| Crystal | Symmetry | Case | Functional | Remark | Substitution energy E_sub [eV] |
|---|---|---|---|---|---|
| chalcopyrite ZnGeAs2 | I-42d | Pt substituting for Ge, 1 in 8 | DFT-LDA | doubtful: it includes the strain energy of another functional's geometry | 1.22 |
| CdS3Zn2 | R3m | mercury atom occupying a zinc lattice site (HgZn) (site 1 of 2), 1 in 8 | PET-OMat-S (machine-learned potential) | - | 1.42 |
| HfN8Nb2Ti5 | I4/mmm | vanadium atom occupying a titanium lattice site (site 1 of 2), 1 in 10 | HSE | doubtful: the cell isn't fully relaxed | 0.68 |
| Mg2NbO6Sc | R3 | phosphorus atom occupying an oxygen lattice site (PO) (site 1 of 2), 1 in 24 | HSE | - | 8.05 |
| AgScY2 | P4/mmm | tantalum atom occupying a scandium lattice site (TaSc), 1 in 8 | r²SCAN | - | 0.70 |
| LaScSe4Tl2 | P2/m | tin atom occupying a scandium lattice site (SnSc), 1 in 4 | r2SCAN+SOC | doubtful: it includes the strain energy of another functional's geometry | 4.12 |
| Ni3In7 | Im-3m | Pb substituting for In (4-fold site), 1 in 28 | SG4 | doubtful: it includes the strain energy of another functional's geometry | 0.35 |
| tetragonal zircon BiO4V | - | gallium atom occupying a vanadium lattice site (Ga_{V}), 1 in 6 | DFT-LDA | - | 6.71 |